Calculated properties

Ta2Te9 (P-1); phonons at Γ and the response to a field (r²SCAN+rVV10); static dielectric constant ε_s (AMSET input): 18.3; effective polar phonon energy: 9 meV